HISS predicts that SrCa2F6 (P-31m) (+1.6% biaxial strain in the (0001) plane, other dimensions held) has a computed lowest direct band-gap energy E_dir of 9.765 eV, a strain energy of 4.080 meV per atom and a direction-averaged in-plane stress σip (positive for tension) of 2.331 GPa.
EV93 gives LiBeSb (P6_3mc, #186) a computed lowest direct band-gap energy E_dir of 1.182 eV.
evGW0@r2SCAN gives MgCO3 (magnesium carbonate) (P321, #150) (+2% [0001] uniaxial strain) a computed lowest direct band-gap energy E_dir of 9.078 eV.
DSH gives Mg3ZnO4 (P-6m2) (+0.75% biaxial strain in the (0001) plane) a computed lowest direct band-gap energy E_dir of 6.029 eV.
r2SCAN+D3(BJ) predicts that K2NaLiSSe (Pmm2, #25) ((100)-plane biaxial strain: -0.5%) has a computed lowest direct band-gap energy E_dir of 3.259 eV.
DFT-HSE06 predicts that Al4SiGe3P4 (Cm, #8) ((001)-plane biaxial strain: +2%) has a computed lowest direct band-gap energy E_dir of 1.109 eV.
B1WC gives CaAgSbO4 (I-4, #82) a computed lowest direct band-gap energy E_dir of 2.636 eV.
DFT-HSE06 predicts that ScInTe3 (P21/m) has a computed lowest direct band-gap energy E_dir of 1.265 eV.
DFT-HSE06 predicts that Mg2Hg2Se3Te (R3m, #160) ((11-20)-plane biaxial strain: +2%) has a computed lowest direct band-gap energy E_dir of 0.679 eV, a strain energy of 5.510 meV per atom and a direction-averaged in-plane stress σip (positive for tension) of 1.492 GPa.
DFT-PBEsol gives Ga3Al2P4As (R3m, #160) a computed lowest direct band-gap energy E_dir of 1.500 eV.
DFT-HSE06 predicts that SnGe3O4 (P1, #1) has a computed lowest direct band-gap energy E_dir of 2.808 eV.
r2SCAN0 predicts that TiSi2C3 (I-4m2) (+1.5% uniaxial strain along [001], other dimensions held) has a computed lowest direct band-gap energy E_dir of 2.597 eV.
DFT-HSE06 predicts that MgAl2Te4 (I422) has a computed lowest direct band-gap energy E_dir of 0.432 eV.
r2SCAN0 gives Li2TlAlSe2S2 (C2) a computed lowest direct band-gap energy E_dir of 3.070 eV.
HISS predicts that arsenopyrite-type FeAsTe (under uniaxial strain of -3% in the [010] direction, other dimensions fixed) has a computed lowest direct band-gap energy E_dir of 1.821 eV, a strain energy of 13.76 meV per atom and a uniaxial stress (+ tensile, − compressive) of -8.722 GPa.
DFT-PBEsol gives CsAg2RhF6 (R-3, #148) a computed lowest direct band-gap energy E_dir of 1.611 eV.